Computed values

Q: What does HSE06 on r2SCAN geometries give for an O atom (bonded to 3 Ga; 3.69 Å from the defect) at interstitial H (charge -1; as a hydroxyl; nearest metals In at 2.6 Å, In at 2.6 Å, Ga at 2.7 Å, Ga at 2.8 Å and Ga at 3.0 Å) in amorphous In-Ga-Zn-O (In:Ga:Zn = 1:2:1) (remark: such values missed their lab check; a learned potential made the glass; metals trap two of the electrons, and in HSE06 such forms are almost never as stable as charge +1; includes a lasting rearrangement of the glass)?
A: The ¹⁷O quadrupolar coupling constant C_Q is 5.46 MHz.